Calculations on Cd2Hg2ZnSe5 [R3m] (+2.4% biaxial strain in the (10-10) plane) with PET-OMat-S (machine-learned potential) yield a lowest optical phonon frequency at Γ (imaginary shown as negative) of 21.66 cm⁻¹.